LAK on r²SCAN geometries gives a Zn atom (bonded to 4 O; 3.22 Å from the defect) at an O vacancy (charge 0; the missing O was bonded to 3 Ga; nearest metals Ga at 1.5 Å, Ga at 1.9 Å, Ga at 2.1 Å, Zn at 3.2 Å and Zn at 3.6 Å) in amorphous Ga-Zn-O with Ga:Zn = 1:1 (remark: such values missed their lab check; a learned potential made the glass; includes a lasting rearrangement of the glass; the sign means little, as η is near 1) a quadrupole coupling C_Q of ⁶⁷Zn of 26.4 MHz.
r²SCAN gives a Zn atom (neighbours O at 1.97, 2.00 and 2.15 Å; H at 1.60 Å; nearest metal Zn at 2.77 Å; 1.6 Å from the defect) at interstitial H (charge -1; as H on metal; nearest metals Zn at 1.6 Å, Zn at 1.7 Å, In at 3.1 Å, In at 3.4 Å and Zn at 3.4 Å) in a-In–Ga–Zn–O with cation ratio In:Ga:Zn = 5:1:6 (remark: such values missed their lab check; a learned potential made the glass; usually not the lowest form at this charge; includes a lasting rearrangement of the glass; the sign means little, as η is near 1) a quadrupole coupling C_Q of ⁶⁷Zn of 25.9 MHz and a field-gradient asymmetry η of 0.97.
r²SCAN gives a Zn atom (bonded to 4 O; 2.52 Å from the defect) at interstitial H (charge -1; as H on metal; nearest metals In at 1.9 Å, In at 2.0 Å, Zn at 2.5 Å, Zn at 2.8 Å and In at 3.0 Å) in amorphous In-Zn-O with In:Zn = 2:1 (remark: such values missed their lab check; a learned potential made the glass; usually not the lowest form at this charge; the sign means little, as η is near 1) a quadrupole coupling C_Q of ⁶⁷Zn of -17.4 MHz and a field-gradient asymmetry η of 0.90.
HSE06 on r²SCAN geometries predicts that a Zn atom (bonded to 4 O at 1.94 to 2.02 Å) (the higher in coupling of 2 such) in amorphous In-Zn-O with In:Zn = 1:5 (non-defective cell, melt-quench realization 4) (remark: such values missed their lab check; a learned potential made the glass; the sign means little, as η is near 1) has a quadrupole coupling C_Q of ⁶⁷Zn of 22.2 MHz.
HSE06 on r²SCAN geometries predicts that a Zn atom (bonded to 5 O; 3.87 Å from the defect) at an O vacancy holding one H (charge -1; as H on metal; the missing O was bonded to 1 In and 2 Ga; nearest metals In at 1.7 Å, Ga at 1.9 Å, Ga at 1.9 Å, Ga at 3.2 Å and Ga at 3.6 Å) in amorphous In-Ga-Zn oxide (In:Ga:Zn = 1:4:1) (remark: such values missed their lab check; a learned potential made the glass; metals trap two of the electrons, and in HSE06 such forms are almost never as stable as charge +1) has a quadrupole coupling C_Q of ⁶⁷Zn of 18.4 MHz.
r²SCAN predicts that a Zn atom (bonded to 3 O and 1 H; to 4 O without the defect; 2.12 Å from the defect) at an O vacancy holding one H (charge +1; as H on metal; the missing O was bonded to 1 Ga and 2 Zn; nearest metals Ga at 1.7 Å, Zn at 1.9 Å, Zn at 2.1 Å, Ga at 3.2 Å and Zn at 3.2 Å) in amorphous Ga-Zn-O with Ga:Zn = 1:5 (remark: such values missed their lab check; a learned potential made the glass) has a quadrupole coupling C_Q of ⁶⁷Zn of 43.2 MHz and a field-gradient asymmetry η of 0.24.
r²SCAN predicts that a Zn atom (bonded to 3 O and 1 H; to 3 O without the defect; 2.00 Å from the defect) at interstitial H (charge -1; as H on metal; nearest metals Zn at 1.8 Å, In at 2.0 Å, Zn at 2.0 Å, Ga at 3.1 Å and Zn at 3.6 Å) in a-In–Ga–Zn–O with cation ratio In:Ga:Zn = 1:3:2 (remark: such values missed their lab check; a learned potential made the glass; usually not the lowest form at this charge; includes a lasting rearrangement of the glass) has a quadrupole coupling C_Q of ⁶⁷Zn of -42.7 MHz and a field-gradient asymmetry η of 0.58.
LAK on r²SCAN geometries gives a Zn atom (bonded to 4 O and 1 H; to 4 O without the defect; 2.19 Å from the defect) at interstitial H (charge -1; as H on metal; nearest metals Zn at 1.6 Å, In at 1.9 Å, Zn at 2.2 Å, In at 3.2 Å and In at 3.2 Å) in amorphous In-Zn oxide (In:Zn = 1:1) (remark: such values missed their lab check; a learned potential made the glass; usually not the lowest form at this charge) a quadrupole coupling C_Q of ⁶⁷Zn of -14.4 MHz.